Calculated properties

Formula	Space group	System	Theory	Remark	Result
AuCl₆InK₂	Fm3̄m	-	LAK	doubtful	hole effective mass (harmonic mean over directions) 0.672 m_e
defect chalcopyrite cadmium selenogallate	-	+3% (001) biaxial strain	DFT-r2SCAN	-	hole effective mass (harmonic mean over directions) 0.657 m_e; E_strain 5.743 meV per atom; mean biaxial stress (tension positive) 1.144 GPa
ZrHfO4	P-4m2	-	PW91	doubtful	hole effective mass (harmonic mean over directions) 1.248 m_e
HfS₄Sn	P3̄m1	under an applied pressure of 2 GPa	GLLB-SC	-	hole effective mass (harmonic mean over directions) 0.630 m_e
ordered Ge₀.₅Si₀.₅O₂	P6₃	under an applied pressure of 3 GPa	DFT-PBEsol	-	hole effective mass (harmonic mean over directions) 2.012 m_e
strontium dicarbide-II	-	-2% uniaxial strain parallel to [001]	optB88-vdW	doubtful	hole effective mass (harmonic mean over directions) 4.015 m_e
HfO₈SiZr₂	I4̄2m	-	DFT-PBE	-	hole effective mass (harmonic mean over directions) 2.148 m_e
BiSbSeTe₂	-	ultrathin sheet, isotropic in-plane strain of +4%	DFT-PBE	-	hole effective mass (harmonic mean over directions) 0.661 m_e; E_strain 21.81 meV per atom; average in-plane stress (tensile positive) 2.641 N/m
CaS₄Sc₂	Fd3̄m	-	DFT-PBE	doubtful	hole effective mass (harmonic mean over directions) 0.946 m_e
MnSb₂Se₂Te₂	-	ultrathin sheet	DFT (LDA)	doubtful: the gap is so narrow that the bands may be inverted	hole effective mass (harmonic mean over directions) 0.382 m_e
ordered Hf₀.₅Ti₀.₅I₄	P2	-1% uniaxial strain parallel to [100]	DFT-PBE	-	hole effective mass (harmonic mean over directions) 0.580 m_e
Zr2Sn2S7Se	P3m1	-	r2SCAN+rVV10	-	hole effective mass (harmonic mean over directions) 0.336 m_e
CaCdMg₂Se₄	Cm	(001) in-plane biaxial strain of +3%, no out-of-plane cell relaxation	GLLB-SC	-	hole effective mass (harmonic mean over directions) 0.922 m_e
CoKO₂	I4̄	-	PBEsol+U	doubtful	hole effective mass (harmonic mean over directions) 3.784 m_e
Y2AlBN4	Cm	at 2.5 GPa	DFT-PBE	-	hole effective mass (harmonic mean over directions) 1.858 m_e
BaO₈P₂Sr₂	R3̄m	+3% (0001) biaxial strain	RPBE	-	hole effective mass (harmonic mean over directions) 2.314 m_e